Calculated properties

Task: estimate the DFT-HSE06 result for CsMgAlP2 (space group Cccm).
Answer: theoretical min. direct gap 2.57 eV, D_calc 3.09 g/cm³ and E_hull (compound itself excluded from the hull) -66 meV per atom